{"compound": "SnGeO4", "space_group": "Cmmm", "method": "B3LYP", "theoretical least direct gap [eV]": 2.93, "theoretical band gap with spin-orbit coupling [eV]": 2.93, "density [g/cm³]": 6.48, "energy above competing phases [meV/atom]": 88}
{"compound": "monoclinic Ru2CuBr6", "space_group": "Cm, No. 8", "method": "DFT-r2SCAN", "remark": "the magnetic order is undecided", "largest atomic moment [μB]": 0.33, "magnetisation [T]": 0.05, "size of the spin polarisation at Fermi level [%]": 98, "lead of parallel spins over the best other order [meV per magnetic atom]": 2}